* α-cristobalite SiO2(101) with 4.9 single silanols per nm², reaction O-Zr(C5H5)(OH)2* + H2O → O-Zr(OH)3* + CpH (co-reactant's ligand exchange; following O-H* + ZrCp(NMe2)3 → O-Zr(C5H5)(NMe2)2* + HNMe2 and then O-Zr(C5H5)(NMe2)2* + H2O → O-Zr(C5H5)(NMe2)(OH)* + HNMe2 and then O-Zr(C5H5)(NMe2)(OH)* + H2O → O-Zr(C5H5)(OH)2* + HNMe2; the grafted Zr is bonded to one O of the surface), 1.63 nm² cell: r2SCAN+rVV10 Hirshfeld charge of the reacting O atom (at the transition state) -0.32 e, Hirshfeld charge of the reacting H atom (at the transition state) 0.07 e, highest occupied level of the slab (after the step, with any gaseous product gone, relative to vacuum) -7.62 eV, lowest unoccupied level of the slab (after the step, with any gaseous product gone, relative to vacuum) -1.60 eV, change in the cell's outward dipole (after the step, with any gaseous product gone, from the surface before the step) -0.34 e Å